First-principles data

Q: What does HSE give for Sn-site Ti (Ti_Sn) in tetragonal rutile O2Sn (energetically preferred configuration in each charge state) (remark: the supercell may bias an open shell's anisotropy; not checked against measurements)?
A: The hydrostatic strain-induced shift in formation energy for charge state q = +1 at ΔV/V = -1.5%, with E_F at the valence band maximum is -71 meV, the hydrostatic strain-induced shift in formation energy for charge state q = +1 at ΔV/V = +1.5%, with E_F at the valence band maximum is 65 meV, the strain-induced shift in formation energy under -2% in-plane biaxial strain on (001), q = +1, E_F = E_VBM is -103 meV, the strain-induced shift in formation energy under +2% in-plane biaxial strain on (001), q = +1, E_F = E_VBM is 60 meV, the ΔE_f (q = +1, E_F = E_VBM) at -1% strain under uniaxial stress along [100] is -12 meV and the ΔE_f (q = +1, E_F = E_VBM) at +1% strain under uniaxial stress along [100] is 6 meV.

Task: estimate the PBE0-D3(BJ)/SMD//B3LYP-D4 with no outer waters result for the aqueous conversion of [Sn(C2H3N3)(OH)(H2O)2]⁺ (distorted seesaw, singlet, ligand bound by 1 ring N, protonated at ring N) to [Sn(C2H3N3)(OH)(H2O)]⁺ (trigonal pyramidal, singlet, ligand bound by 1 ring N, protonated at ring N) (balanced by liquid water; ligand, in any protonation state: 1,2,4-triazole) (remark: not checked against measurements).
Answer: standard Gibbs free energy change at 25 °C -6.1 kJ/mol

Q: What does HSE06-D3(BJ)//r2SCAN+rVV10 give for the reaction Si-H* + TiBr4 → Si-Br* + TiHBr3 on H/Si(100)-(2×1) at one H per dimer atom (1.18 nm² surface unit cell) (remark: r2SCAN+rVV10 missed its lab check on barriers)?
A: The activation energy E_a referenced to the adsorbed state is 0.94 eV and the transition-state energy relative to the separated reactants is 0.29 eV.

Q: What does RPBE ΔSCF on r2SCAN+rVV10 geometries give for a surface Mo atom (bonded to 10 Mo, and to Cl of the adsorbate; level with the adsorbate-free surface's top heavy atom; one of 5 alike) beside the adsorbed product of the step MoO2Cl* → MoO2* + Cl* (earlier: MoO2Cl2 dissociates at its bond to Cl) on clean Mo(110) surface (adsorbed at an areal density of 0.89/nm²) (remark: its lab check passed, but had no case like this; the product may have lower forms)?
A: The Mo 3d5/2 core-level binding energy relative to E_F (calibrated against one experimental peak) is 227.72 eV and the Mo 3d5/2 binding energy shift relative to the substrate peak is -0.18 eV.

Task: estimate the PBE0-D3(BJ) result for the gas-phase reaction BeH2 → BeH + H (remark: not checked against measurements).
Answer: bond dissociation enthalpy at 298 K 371.7 kJ/mol and reaction entropy ΔS_r (298 K, 1 bar) 116 J/(mol K)

Q: What does ωB97M-V/C-PCM//B3LYP-D4 give for the wet-etch step in which aqueous NH2OH, reacting through its O, breaks the Ta-O bond of TaO(OH)2-OTaO(OH)2 (cluster model for Ta2O5) (3 additional explicit H₂O, etchant at 1 mol L⁻¹, path starting with binding of the new group at the metal center) (remark: this method missed its lab check; the change with temperature is unreliable; the metal has fewer neighbors than in many solids, so may react far more easily than its film; the metal may hold too few waters; ωB97M-V's barriers on metals are below measured ones; forms with a further bridge, which can be much lower, were left out)?
A: The log10 of the Eyring rate constant per bond (s⁻¹) at 80 °C and 1 M etchant is 1.5.

Q: What does r2SCAN on r2SCAN+rVV10 geometries give for a surface Ti atom (bonded to 8 Si, and to 2 C of the adsorbate; level with the adsorbate-free surface's top heavy atom) beside intact adsorbed thiophene on clean C54-TiSi2(001) (adsorbed at an areal density of 0.64/nm²) (remark: the thin slab distorts; the surface is metastable, as it has a lower form)?
A: The net Bader charge of the titanium atom in the ground state is 1.25 e and the Ti Bader charge (core-hole state, incl. hole charge) is 0.85 e.

Q: What does PBEsol on r2SCAN geometries give for Ge_Ti in a-TiN (average over sites) (remark: not checked against measurements; a learned potential made the glass; some hops differ from the host atom's; some hops don't start from their lowest state; sites were chosen for an easy hop of the host's atom)?
A: The defect-pair binding energy with a neighbouring V_Ti (positive: attractive, negative: repulsive) is 0.21 eV and the vacancy-assisted diffusion activation energy measured from the Ti self-diffusion value (difference of migration barriers, less the binding to the vacancy) is -0.76 eV.

Q: What does harmonic transition-state theory on RPBE//rev-vdW-DF2 give for the reaction Ti(CH3CH(CH3)O)2(NH)* → Ti(CH3CH(CH3)O)2* + NH* on N/Ti-terminated TiN(100)?
A: The log10(k_f/s⁻¹) at 200 °C is -14.6, the log10(k_f/s⁻¹) at 300 °C is -9.9, the log10(k_f/s⁻¹) at 400 °C is -6.7 and the log10 of the backward rate constant in site⁻¹ s⁻¹ at 300 °C and unit coverages is 4.0.

Task: estimate the r2SCAN ΔSCF on r2SCAN+rVV10 geometries result for a Si atom (bonded to 2 N and 2 C) of intact adsorbed SiMe2(NMe2)2 on hydroxyl-covered monoclinic HfO2(-111) with OH densities of 2.3 nm⁻² (terminal) and 2.3 nm⁻² (bridging) (adsorbed at an areal density of 0.76/nm²) (remark: not checked against measurements).
Answer: Si 2p3/2 BE shift vs. Si bonded to 2 N and 2 C in Me2Si(NMe2)2(g) 0.32 eV, initial-state part of the Si 2p3/2 shift (relative to Si bonded to 2 N and 2 C in gaseous SiMe2(NMe2)2) 1.30 eV and final-state (screening) part of the Si 2p3/2 shift (relative to Si bonded to 2 N and 2 C in gaseous SiMe2(NMe2)2) -0.98 eV

Task: estimate the PBE0-D3(BJ)/SMD//B3LYP-D4 result for the aqueous cleavage of the Si-C bond of SiF3-CH3 (a cluster model of a low-k organosilicate) by acid hydrolysis with H3O⁺ (6 further explicit waters, etchant at 1 mol/L, associative path) (remark: this method missed its lab check; the change with temperature is unreliable; probably too high, as the hydronium must stay beside the bond).
Answer: log10 of the Eyring rate constant per bond (s⁻¹) at 80 °C and 1 M etchant -11.4 and log10 of the Eyring rate constant per bond (s⁻¹) at 160 °C and 1 M etchant -8.8

Q: What does RPBE//r2SCAN+rVV10 give for the reaction Al* + F* + SiBr4(g) → AlBr* + SiFBr3(g) at a top Al atom (originally bonded to 2 O and 2 F) on a-Al2O3 with 7.2 F/nm² (surface unit cell of 1.11 nm²) (remark: not checked against measurements; one patch of a glass that a learned potential made; the surface is metastable, as it has a lower form)?
A: The ligand-uptake reaction energy is -0.13 eV.